Within r2SCAN, Ti3Mn2Cu (space group P4/mmm) is found to have an electrons per atom (filled shells, Ti 3d) of 3.0, a band centre from the Fermi level (filled shells, Ti 3d) of -1.75 eV, an electrons per atom (filled shells, Mn 3d) of 5.8, a band centre from the Fermi level (filled shells, Mn 3d) of -2.18 eV, an electrons per atom (filled shells, Cu 3d) of 9.6 and a band centre from the Fermi level (filled shells, Cu 3d) of -3.57 eV.
Within r²SCAN+rVV10, Rb3GePSe7 (space group P-1) is found to have an electrons per atom (filled shells, Rb 4p) of 6.0, a band centre from the valence band top (filled shells, Rb 4p) of -10.35 eV, an electrons per atom (filled shells, Ge 4s) of 1.3, a band centre from the valence band top (filled shells, Ge 4s) of -9.38 eV, an electrons per atom (filled shells, Ge 4p) of 2.3 and an electrons per atom (filled shells, P 3p) of 3.0.
V4SiC2P (space group P-6m2) was studied in r2SCAN, where its electrons per atom (filled shells, V 3d) equals 4.0, its band centre from the Fermi level (filled shells, V 3d) equals -3.06 eV, its electrons per atom (filled shells, Si 3p) equals 2.8, its band centre from the Fermi level (filled shells, Si 3p) equals -3.89 eV, its electrons per atom (filled shells, C 2p) equals 3.3 and its band centre from the Fermi level (filled shells, C 2p) equals -4.70 eV.
Within r2SCAN, Ca2Ag2Zn3 (space group C2/m) is found to have an electrons per atom (filled shells, Ag 4d) of 9.9, a band centre from the Fermi level (filled shells, Ag 4d) of -5.21 eV, an electrons per atom (filled shells, Zn 3d) of 10 and a band centre from the Fermi level (filled shells, Zn 3d) of -7.44 eV.
SmScGe (space group I4/mmm) was studied in r2SCAN, where its electrons per atom (filled shells, Sm 5d) equals 2.1, its band centre from the Fermi level (filled shells, Sm 5d) equals -1.67 eV, its electrons per atom (filled shells, Sc 3d) equals 1.8, its band centre from the Fermi level (filled shells, Sc 3d) equals -1.50 eV, its electrons per atom (filled shells, Ge 4s) equals 1.4 and its band centre from the Fermi level (filled shells, Ge 4s) equals -8.36 eV.
Within r2SCAN, Mg3Zr3N (space group Fd-3m) is found to have an electrons per atom (filled shells, Zr 4d) of 3.1, a band centre from the Fermi level (filled shells, Zr 4d) of -1.59 eV, an electrons per atom (filled shells, N 2p) of 4.1 and a band centre from the Fermi level (filled shells, N 2p) of -4.32 eV.
Y2Ga9Sn (space group P4/mmm) was studied in r2SCAN, where its electrons per atom (filled shells, Sn 5s) equals 1.5, its band centre from the Fermi level (filled shells, Sn 5s) equals -6.37 eV, its electrons per atom (filled shells, Sn 5p) equals 2.1 and its band centre from the Fermi level (filled shells, Sn 5p) equals -4.31 eV.
Within r2SCAN, CdZnSeS (space group P3m1) is found to have an electrons per atom (filled shells, Cd 4d) of 10, a band centre from the valence band top (filled shells, Cd 4d) of -7.80 eV, an electrons per atom (filled shells, Zn 3d) of 10, a band centre from the valence band top (filled shells, Zn 3d) of -6.18 eV, an electrons per atom (filled shells, Se 4p) of 5.2 and a band centre from the valence band top (filled shells, Se 4p) of -2.17 eV.
CrRu3P2 (space group Pmc2_1) was studied in r2SCAN, where its electrons per atom (filled shells, Cr 3d) equals 5.0, its band centre from the Fermi level (filled shells, Cr 3d) equals -2.25 eV, its electrons per atom (filled shells, Ru 4d) equals 7.3, its band centre from the Fermi level (filled shells, Ru 4d) equals -3.07 eV, its electrons per atom (filled shells, P 3p) equals 3.4 and its band centre from the Fermi level (filled shells, P 3p) equals -5.66 eV.
Within r²SCAN+rVV10, CsNaPtBi2 (space group Cmcm) is found to have an electrons per atom (filled shells, Cs 5p) of 6.0, a band centre from the valence band top (filled shells, Cs 5p) of -9.44 eV, an electrons per atom (filled shells, Pt 5d) of 9.2, a band centre from the valence band top (filled shells, Pt 5d) of -2.47 eV, an electrons per atom (filled shells, Bi 6s) of 1.8 and a band centre from the valence band top (filled shells, Bi 6s) of -10.76 eV.
Cu2Mg3(PO4)3 (space group C2/c) was studied in r²SCAN+U, where its electrons per atom (filled shells, Cu 3d) equals 9.5, its band centre from the valence band top (filled shells, Cu 3d) equals -2.95 eV, its electrons per atom (filled shells, P 3p) equals 1.0, its band centre from the valence band top (filled shells, P 3p) equals -6.54 eV, its electrons per atom (filled shells, O 2p) equals 5.2 and its band centre from the valence band top (filled shells, O 2p) equals -4.27 eV.
Mo2CoPt (space group Pmmm) was studied in r2SCAN, where its electrons per atom (filled shells, Mo 4d) equals 5.3, its band centre from the Fermi level (filled shells, Mo 4d) equals -2.89 eV, its electrons per atom (filled shells, Co 3d) equals 7.7, its band centre from the Fermi level (filled shells, Co 3d) equals -2.48 eV, its electrons per atom (filled shells, Pt 5d) equals 8.8 and its band centre from the Fermi level (filled shells, Pt 5d) equals -4.38 eV.
Within r2SCAN, Sr5Al2F16 (space group Ccce) is found to have an electrons per atom (filled shells, Al 3p) of 0.5, a band centre from the valence band top (filled shells, Al 3p) of -2.89 eV, an electrons per atom (filled shells, F 2p) of 5.7 and a band centre from the valence band top (filled shells, F 2p) of -1.29 eV.
Within r2SCAN, Sr2NiAgAs4 (space group Amm2) is found to have an electrons per atom (filled shells, As 4p) of 4.0 and a band centre from the Fermi level (filled shells, As 4p) of -3.29 eV.
Within r²SCAN+rVV10, LiPb2YTe4 (space group P2/m) is found to have an electrons per atom (filled shells, Pb 6s) of 2.0, a band centre from the valence band top (filled shells, Pb 6s) of -7.86 eV, an electrons per atom (filled shells, Pb 6p) of 1.7, an electrons per atom (filled shells, Y 4d) of 1.8, an electrons per atom (filled shells, Te 5s) of 1.7 and a band centre from the valence band top (filled shells, Te 5s) of -11.04 eV.
Na2TlIrCl8 (space group P2/m) was studied in r²SCAN+rVV10, where its electrons per atom (filled shells, Tl 6s) equals 1.1, its band centre from the valence band top (filled shells, Tl 6s) equals -6.61 eV, its electrons per atom (filled shells, Tl 6p) equals 1.2, its electrons per atom (filled shells, Ir 5d) equals 7.3, its band centre from the valence band top (filled shells, Ir 5d) equals -2.55 eV and its electrons per atom (filled shells, Cl 3p) equals 5.4.
CaHfWO6 (space group P-31c) was studied in r2SCAN, where its electrons per atom (filled shells, Hf 5d) equals 1.7, its band centre from the valence band top (filled shells, Hf 5d) equals -2.95 eV, its electrons per atom (filled shells, W 5d) equals 3.0, its band centre from the valence band top (filled shells, W 5d) equals -4.03 eV, its electrons per atom (filled shells, O 2p) equals 4.9 and its band centre from the valence band top (filled shells, O 2p) equals -1.92 eV.
Within r²SCAN+rVV10, TlSc2I6 (space group C2/m) is found to have an electrons per atom (filled shells, Tl 6s) of 2.0, a band centre from the valence band top (filled shells, Tl 6s) of -6.00 eV, an electrons per atom (filled shells, Tl 6p) of 1.0, an electrons per atom (filled shells, Sc 3d) of 1.7, a band centre from the valence band top (filled shells, Sc 3d) of -3.12 eV and an electrons per atom (filled shells, I 5p) of 5.3.
MnNi4Ge (space group C2/m) was studied in r2SCAN, where its electrons per atom (filled shells, Mn 3d) equals 5.7, its band centre from the Fermi level (filled shells, Mn 3d) equals -2.97 eV, its electrons per atom (filled shells, Ni 3d) equals 8.9, its band centre from the Fermi level (filled shells, Ni 3d) equals -1.98 eV, its electrons per atom (filled shells, Ge 4s) equals 1.5 and its band centre from the Fermi level (filled shells, Ge 4s) equals -9.98 eV.
CsRbAu2Hg2 (space group P-3m1) was studied in r2SCAN, where its electrons per atom (filled shells, Hg 5d) equals 10 and its band centre from the Fermi level (filled shells, Hg 5d) equals -7.64 eV.
ScHfNiRh (space group F-43m) was studied in r2SCAN, where its electrons per atom (filled shells, Rh 4d) equals 8.3 and its band centre from the Fermi level (filled shells, Rh 4d) equals -3.30 eV.
Within r²SCAN+rVV10, C12H14AgN7O3 (space group C2/c) is found to have an electrons per atom (filled shells, N 2p) of 3.1, a band centre from the valence band top (filled shells, N 2p) of -5.23 eV, an electrons per atom (filled shells, H 1s) of 0.7 and a band centre from the valence band top (filled shells, H 1s) of -6.20 eV.
Within r2SCAN, W2IrB2 (space group Immm) is found to have an electrons per atom (filled shells, W 5d) of 4.9, a band centre from the Fermi level (filled shells, W 5d) of -3.88 eV, an electrons per atom (filled shells, Ir 5d) of 7.8, a band centre from the Fermi level (filled shells, Ir 5d) of -4.54 eV, an electrons per atom (filled shells, B 2p) of 2.6 and a band centre from the Fermi level (filled shells, B 2p) of -5.76 eV.
Within r2SCAN, La2MgNi4Ge3 (space group P-4m2) is found to have an electrons per atom (filled shells, Ge 4s) of 1.4, a band centre from the Fermi level (filled shells, Ge 4s) of -8.89 eV, an electrons per atom (filled shells, Ge 4p) of 3.2 and a band centre from the Fermi level (filled shells, Ge 4p) of -3.04 eV.
Within r2SCAN, Mg2NbIr2 (space group Cmmm) is found to have an electrons per atom (filled shells, Nb 4d) of 4.1, a band centre from the Fermi level (filled shells, Nb 4d) of -3.29 eV, an electrons per atom (filled shells, Ir 5d) of 8.2 and a band centre from the Fermi level (filled shells, Ir 5d) of -3.09 eV.
Within r2SCAN, KAc(SeO3)2 (space group R-3) is found to have an electrons per atom (filled shells, K 3p) of 6.0, a band centre from the valence band top (filled shells, K 3p) of -12.03 eV, an electrons per atom (filled shells, Ac 6d) of 1.0, a band centre from the valence band top (filled shells, Ac 6d) of -3.20 eV, an electrons per atom (filled shells, Ac 5f) of 0.4 and a band centre from the valence band top (filled shells, Ac 5f) of -2.52 eV.
Within r²SCAN+rVV10, CrTiTe4 (space group C2/m) is found to have an electrons per atom (filled shells, Cr 3d) of 4.9, a band centre from the Fermi level (filled shells, Cr 3d) of -1.97 eV, an electrons per atom (filled shells, Ti 3d) of 2.8, a band centre from the Fermi level (filled shells, Ti 3d) of -2.18 eV, an electrons per atom (filled shells, Te 5s) of 1.8 and a band centre from the Fermi level (filled shells, Te 5s) of -10.97 eV.
Ag14InBi (space group P4/mmm) was studied in r2SCAN, where its electrons per atom (filled shells, Ag 4d) equals 9.9, its band centre from the Fermi level (filled shells, Ag 4d) equals -4.83 eV, its electrons per atom (filled shells, In 5s) equals 1.5, its band centre from the Fermi level (filled shells, In 5s) equals -5.78 eV, its electrons per atom (filled shells, In 5p) equals 2.6 and its band centre from the Fermi level (filled shells, In 5p) equals -3.26 eV.
NaScGa2Cl6 (space group P2_1/c) was studied in r²SCAN+rVV10, where its electrons per atom (filled shells, Sc 3d) equals 1.5, its electrons per atom (filled shells, Ga 4s) equals 1.9, its band centre from the valence band top (filled shells, Ga 4s) equals -2.40 eV, its electrons per atom (filled shells, Ga 4p) equals 0.8, its electrons per atom (filled shells, Cl 3p) equals 5.5 and its band centre from the valence band top (filled shells, Cl 3p) equals -2.51 eV.
Gd2FeCo2 (space group Immm) was studied in r2SCAN, where its electrons per atom (filled shells, Gd 5d) equals 2.4, its band centre from the Fermi level (filled shells, Gd 5d) equals -2.07 eV, its electrons per atom (filled shells, Gd 4f) equals 7.0, its band centre from the Fermi level (filled shells, Gd 4f) equals -5.04 eV, its electrons per atom (filled shells, Fe 3d) equals 6.7 and its band centre from the Fermi level (filled shells, Fe 3d) equals -2.56 eV.
Within r²SCAN+U+rVV10, Cs4CuSb2Br12 (space group C2/m) is found to have an electrons per atom (filled shells, Cs 5p) of 6.0, a band centre from the Fermi level (filled shells, Cs 5p) of -7.65 eV, an electrons per atom (filled shells, Cu 3d) of 9.7, a band centre from the Fermi level (filled shells, Cu 3d) of -2.67 eV, an electrons per atom (filled shells, Sb 5s) of 1.9 and a band centre from the Fermi level (filled shells, Sb 5s) of -8.34 eV.
La2Ir3AgGe4 (space group P-4m2) was studied in r2SCAN, where its electrons per atom (filled shells, La 5d) equals 2.1, its band centre from the Fermi level (filled shells, La 5d) equals -2.70 eV, its electrons per atom (filled shells, La 4f) equals 0.2, its band centre from the Fermi level (filled shells, La 4f) equals -1.91 eV, its electrons per atom (filled shells, Ir 5d) equals 8.1 and its band centre from the Fermi level (filled shells, Ir 5d) equals -2.74 eV.